Simulation summary

## tetragonal pentamolybdenum trisilicide, calculated at 600 K
r²SCAN results
50% thermal conductivity accumulation frequency: 86 cm⁻¹
90% thermal conductivity accumulation frequency: 217 cm⁻¹

## Mg2NiF6 [P42/mnm, #136], calculated at 600 K
r2SCAN+U results
50% thermal conductivity accumulation frequency: 111 cm⁻¹
90% thermal conductivity accumulation frequency: 265 cm⁻¹